First-principles data

Within HSE06, CuPd2F11 (Ibam) is found to have a calculated E<sub>g</sub> (monolayer) of 0.42 eV.
YBr<sub>2</sub>Cl (C2/m, #12) was studied in HSE06, where its calculated E<sub>g</sub> (monolayer) equals 5.42 eV.
Within HSE06, nickel dioxide (NiO<sub>2</sub>) (R-3m, #166) is found to have a calculated E<sub>g</sub> (monolayer) of 3.24 eV.
Within HSE06, C2H5ClN6PbS (P21/c) is found to have a calculated E<sub>g</sub> (monolayer) of 4.13 eV.
TiBrCl (Pmn2<sub>1</sub>, #31) was studied in HSE06, where its calculated E<sub>g</sub> (monolayer) equals 2.67 eV.
rhenium trichloride (ReCl<sub>3</sub>) (R-3m, #166) was studied in HSE06, where its calculated E<sub>g</sub> (monolayer) equals 1.89 eV.
C<sub>8</sub>H<sub>4</sub>O<sub>4</sub>Zn (P2<sub>1</sub>/c, #14) was studied in r²SCAN+rVV10, where its calculated E<sub>g</sub> (monolayer) equals 3.92 eV and its calculated monolayer direct band gap equals 3.93 eV.
TiGeTe<sub>4</sub> (Cmc2<sub>1</sub>, #36) was studied in r²SCAN+rVV10, where its calculated E<sub>g</sub> (monolayer) equals 0.64 eV and its calculated SOC-included band gap E<sub>g</sub> of the monolayer equals 0.52 eV.
Pt2Te (Cmcm) was studied in r²SCAN+rVV10, where its calculated E<sub>g</sub> (monolayer) equals 0.00 eV.
Within HSE06, C<sub>14</sub>H<sub>18</sub>CuMo<sub>4</sub>N<sub>10</sub>O<sub>13</sub> (P-1, #2) is found to have a calculated E<sub>g</sub> (monolayer) of 3.85 eV.
Cu2WS4 (P-42m) was studied in HSE06, where its calculated E<sub>g</sub> (monolayer) equals 2.53 eV.
TaVSe<sub>3</sub> (C2/m, #12) was studied in HSE06, where its calculated E<sub>g</sub> (monolayer) equals 0.32 eV.